{"formula": "Ca2Cu2Si3", "sg": "Cmcm, no. 63", "xc": "r2SCAN", "plasma frequency [eV]": 3.68, "rms electron group velocity at E_F [×10⁵ m/s]": 5.75, "product of electrical resistivity ρ and carrier mean free path λ [×10⁻¹⁶ Ω m²]": 22.4, "lowest plasma frequency ω_p [eV]": 2.92, "maximum Drude plasma frequency [eV]": 4.45, "resistivity–mean free path product along the best axis [×10⁻¹⁶ Ω m²]": 15.4}